crystal & symmetry & functional & magnetic moment [μB/atom] \\
\hline
Sc4InN5 & R-3m & r2SCAN+rVV10 & 0.00 \\